First-principles data

| Compound | Space group | Case | Method | Atomic volume [Å^3/atom] |
|---|---|---|---|---|
| FeCu3C6N6 | No. 162 | - | PET-OMat-S (machine-learned potential) | 17.3 |
| Pd3CuO | No. 221 | - | PET-OMat-S (machine-learned potential) | 14.2 |
| TiSnSe | No. 129 | - | BEEF-vdW | 20.9 |
| Ni2AgSn | No. 40 | at 4 GPa | r2SCAN | 14.2 |